With r2SCAN, we obtain for TlNi2S3 (P-3m1) a static dielectric constant κ of 26.6. With r²SCAN+rVV10, we obtain for Bi3SbTe2Se4 (R3m) a static dielectric constant κ of 105.3. Experiment gives AlPO4 (phase not stated) a static permittivity of 3 (microwave dielectric ceramic). Calculations on AlPO4 (P-43n) with r²SCAN+rVV10 yield a static dielectric constant κ of 3.1. With r2SCAN, we obtain for NbVO5 (P4) a static dielectric constant κ of 26.3.